DFT results

compound, symmetry, system, method, E_strain [meV/atom], direction-averaged in-plane stress σip (positive for tension) [GPa]
Mg5SSe4, "I4/mmm, #139", "ε_biax = +1.5% in the (001) plane, all other strains zero", r2SCAN meta-GGA, 4.425, 2.271
Cs2P2SO5, "Imm2, #44", "biaxial ε∥ = -1%, (001) plane", r2SCAN meta-GGA, 0.487, -0.330